DFT results

When Mg7MnO8 (P4/mmm) (-0.5% uniaxial strain along [110]) is calculated with DFT-r2SCAN, the net moment is 0.31 μB per atom. When TiFe5 (F-43m) is calculated with DFT-PBEsol, the net moment is 1.57 μB per atom. When URuGa5 (P4/mmm) is calculated with DFT-HSE06 (remark: not the ground state), the net moment is 0.31 μB per atom. When MnCo2Pd9 (P4/mmm) (with the lattice vectors of MnCo2Ni9) is calculated with TM, the net moment is 0.76 μB per atom. We ran rVV10 on MnMo7 (P4/mmm) and found that its net moment is 0.19 μB per atom. We ran DFT-HSE06 on InMnGaF6 (P312) and found that its net moment is 0.56 μB per atom. We ran TASK on perovskite thallium manganese trifluoride and found that its net moment is 0.00 μB per atom. We ran rev-vdW-DF2 on MnSnS4 (P2/m) (ferromagnetic (100) sheets with alternating magnetization) and found that its net moment is 0.00 μB per atom. We ran DFT-PBEsol on Co7In (Fm-3m) (at 2.5 GPa) and found that its net moment is 1.27 μB per atom. When BaTi2AlO6 (Cm) ([001] axis strained uniaxially by +2%) is calculated with DFT-HSE06, the net moment is 0.10 μB per atom. When BaLaMn2S5 (P4/mmm) (+1.5% biaxial strain parallel to (001), zero out-of-plane strain) is calculated with OFR2, the net moment is 0.99 μB per atom. When CsKUBr6 (F-43m) (+1.5% biaxial strain in the (111) plane) is calculated with HSE03, the net moment is 0.22 μB per atom. When CoCu (Pm-3m) is calculated with HSEsol, the net moment is 1.05 μB per atom. When Heusler TiCo2Al ([001] axis strained uniaxially by +3%) is calculated with r2SCAN-L, the net moment is 0.25 μB per atom. Experimentally, unstrained TiCo2Al (L2_1, Fm-3m) has a saturation moment per atom of 0.175 μB. We ran DFT-PBEsol on FeCo2Pt5 (Cm) and found that its net moment is 1.05 μB per atom. We ran PBEsol+SOC on Fe3CoS6 (R-3) and found that its net moment is 0.26 μB per atom. When Mn3Sn2Se2 (R-3m) (ferromagnetic configuration) is calculated with WC, the net moment is 0.79 μB per atom. When MgTaCo2 (Fm-3m) is calculated with SCAN, the net moment is 0.27 μB per atom. We ran DFT-PBEsol on Ti4CoCu (P4/mmm) ((110) in-plane biaxial strain of -1%) and found that its net moment is 0.04 μB per atom. When FePtPdCu (F-43m) is calculated with HSE12s, the net moment is 1.09 μB per atom. When Pb2CuWO6 (Fm-3m) (with the lattice vectors of Pb2MnWO6) is calculated with DFT-PBEsol, the net moment is 0.10 μB per atom. When Ag2CuF4 (Cmce) (+1% biaxial strain parallel to (001), zero out-of-plane strain) is calculated with DFT-PBEsol, the net moment is 0.14 μB per atom. We ran DFT (LDA) on Ni3Ag (Pmm2) and found that its net moment is 0.37 μB per atom. We ran DFT-PBEsol on EuCu2Si2 (I4/mmm) (at 16 GPa) and found that its net moment is 1.32 μB per atom. When CrAsS4 (C2/m) (initial symmetry C2/m, configuration 1) is calculated with DFT (LDA), the net moment is 0.50 μB per atom. We ran DFT-HSE06 on CsUAuTe3 (Cmcm) (+1.2% biaxial strain in the (010) plane) and found that its net moment is 0.33 μB per atom. When H4MnO2F2 (C2/m) is calculated with MS-PBEl, the net moment is 0.56 μB per atom. When CrRhPtPd (P4mm) (-1.5% biaxial strain in the (100) plane) is calculated with DFT-r2SCAN, the net moment is 0.00 μB per atom. When MoTlO4 (Cmmm) is calculated with PBEsol+SOC, the net moment is 0.15 μB per atom. We ran rSCAN on CsCl-type CoSi (Pm-3m) (+1.6% uniaxial strain along [001], other dimensions held) and found that its net moment is 0.46 μB per atom. We ran optPBE-vdW on manganese(III) bromide (MnBr3) (R-3) (ferromagnetic (0001) sheets with alternating magnetization) and found that its net moment is 0.00 μB per atom. We ran DFT-r2SCAN on Rb3Ni2F9 (P6_3/mmc) and found that its net moment is 0.14 μB per atom.